| formula | space group | case | theory | lowest optical phonon frequency at Γ (imaginary shown as negative) [cm^-1] |
|---|---|---|---|---|
| 1T-TiTe2 | P-3m1 | - | PBE+D3(BJ) | 102.1 |
| cubic Ta₆SnGe | Pm3̄ | - | PBEsol | -46.67 |
| trigonal GaBPSb | P3m1 | (101̄0) in-plane biaxial strain of -0.8% | LDA | 72.71 |
| VTeSe | - | ultrathin sheet, with the lattice vectors of NbTeSe | LDA | 98.84 |